Computed values

orthorhombic Ni2O3 (#63) / PBEsol+DMFT / calculated electronic band gap 0.5 eV
tetragonal CoFe2Ni4Pd (#123), on the lattice of Fe2PtPdNi4 / HSE03 / calculated electronic band gap 0.0 eV
rhombohedral Al4As4InSb (#160), +1% biaxial strain in the (0001) plane, other dimensions held / SCAN / calculated electronic band gap 0.8 eV
ErSeI (Pmmn), +1% biaxial strain in the (001) plane / HSE06+D3(BJ) (remark: not the ground state; doubtful) / calculated electronic band gap 2.9 eV
tetragonal FeHfNi6 (#123), +1% uniaxial strain along [001] / OFR2 / calculated electronic band gap 0.0 eV
HfZr3O8 (R-3m) / GW (G0W0 from r2SCAN) / calculated electronic band gap 4.9 eV
SbCl3 (P-31m) / HSE / calculated electronic band gap 3.2 eV
cubic AuSbSn (#216) / OFR2 / calculated electronic band gap 0.0 eV
NaSeO2F (P21/m) / r2SCAN+D3(BJ) / calculated electronic band gap 4.2 eV
orthorhombic AsCl6NS2 (#71), on the lattice of SbNS2Cl6 / HSE06+D3 / calculated electronic band gap 2.4 eV
LaAuCuGa2 (P4/nmm), -0.5% biaxial strain in the (001) plane / PBEsol+D3(BJ) / calculated electronic band gap 0.0 eV
cubic Co7Mn (#225), at 9 GPa / r²SCAN / calculated electronic band gap 0.0 eV